DFT results

Task: estimate the r2SCAN result for SrMgCr$_2$O$_8$ (P$\bar{3}$m1).
Answer: mean Bader basin volume (Sr) 17.1 Å³, mean Bader basin volume (Mg) 4.6 Å³, mean Bader basin volume (Cr) 7.1 Å³ and mean Bader basin volume (O) 16.7 Å³

Q: What does r2SCAN+rVV10 give for C$_{14}$H$_{22}$N$_8$O$_{12}$ (P$\bar{1}$)?
A: The mean Bader basin volume (C) is 9.3 Å³, the mean Bader basin volume (H) is 4.3 Å³, the mean Bader basin volume (O) is 15.1 Å³ and the mean Bader basin volume (N) is 8.5 Å³.